Compound  Symmetry  Functional  Average Bader volume per Ba atom [Å³]  Average Bader volume per Pt atom [Å³]  Average Bader volume per S atom [Å³]
BaPt₂S₃  No. 92  r2SCAN  26.7  21.5  22.2